{"formula": "PbYCuTe₃", "sg": "Cmcm, no. 63", "xc": "r2SCAN+rVV10", "electron band mass [m_e]": 0.42}
{"formula": "WMoSe₃S", "sg": "P3m1, no. 156", "xc": "r2SCAN+rVV10", "electron band mass [m_e]": 0.62}
{"formula": "cotunnite-type PbBr2", "sg": "Pnma", "xc": "r2SCAN+rVV10", "electron band mass [m_e]": 0.79}
{"formula": "Li4CoCrO6", "sg": "C2", "xc": "r2SCAN+U", "electron band mass [m_e]": 4.30}
{"formula": "RbSrSbCl6", "sg": "P312", "xc": "r2SCAN+rVV10", "electron band mass [m_e]": 1.40}
{"formula": "RbPbMnBr₅", "sg": "C2/c, no. 15", "xc": "r2SCAN+U+rVV10", "electron band mass [m_e]": 1.90}
{"formula": "K₂ZnGeO₄", "sg": "Pca2₁, no. 29", "xc": "DFT (r2SCAN)", "electron band mass [m_e]": 0.41}
{"formula": "alpha-GaPO₄", "xc": "DFT (r2SCAN)", "electron band mass [m_e]": 0.51}